[HSE06] cubic In₂O₃, Si(In)-Oᵢ associate, charge 0, spin 1/2, on the In site with 6 O at a mean 2.19 Å, about C1 symmetry, nucleus: In with 6 O at 2.07 to 2.28 Å, 2.07 Å from the atom with the most spin (remark: this charge is never the stable one; the isotropic part lacks core polarization): smallest-magnitude principal component of the indium-115 hyperfine interaction = -98.4 MHz, intermediate-magnitude principal value of the ¹¹⁵In hyperfine tensor = -98.9 MHz, principal ¹¹⁵In hyperfine coupling constant of largest magnitude = -106 MHz
[HSE06] InGaZnO₄ (space group P2/m, no. 10), Gaᵢ, Ga and Zn ordered in rows, charge +2, spin 1/2, about Cs symmetry, nucleus: In with 4 O at 2.07 to 2.12 Å, 2 Ga at 2.47 to 2.92 Å and 2 Zn at 2.89 Å, part of the defect and with the most spin (remark: this charge is never the stable one; the isotropic part lacks core polarization): smallest-magnitude principal component of the indium-115 hyperfine interaction = 3575 MHz, intermediate-magnitude principal value of the ¹¹⁵In hyperfine tensor = 3576 MHz, principal ¹¹⁵In hyperfine coupling constant of largest magnitude = 3821 MHz